Computed values

A surface Co atom (bonded to 7 Si, and to Cl of the adsorbate; 0.5 Å below the adsorbate-free surface's top heavy atom; one of 2 alike) beside reacted Cl2 (split into 2 × Cl (on Co and Si)) on clean CoSi₂(111) with the surface stacking sequence Si/Co/Si (surface coverage 0.91 nm⁻²) was studied in r2SCAN+rVV10 (remark: other products may be lower), where its shortest bond length Co-Si equals 2.29 Å, its longest bond length Co-Si equals 2.38 Å and its bond length Co-Cl (to the adsorbate) equals 2.41 Å.